Calculated properties

| formula | space group | case | theory | result |
|---|---|---|---|---|
| AgCo₂NiF₈ | - | (010)-oriented film, about 10 Å thick (on the ordered crystal's own axes), with Cl for the outermost F | GGA-PBEsol | work function 6.08 eV |
| TaMnPt₂ | #139 | - | GGA-PBEsol | formation energy -0.58 eV/atom |
| BaPt₃ (101̄0) | #166 | 5.2 Å film | LDA | density of states within about 0.2 eV of the Fermi level 0.879 states/eV per atom |
| Cr₂Ru₄BeSn | #123 | - | GGA-PBEsol | density 10.07 g/cm³; mean distance to the nearest neighbour 2.538 Å; mean distance from Sn to its 8 nearest neighbours 2.648 Å; mean distance from Be to its 8 nearest neighbours 2.502 Å |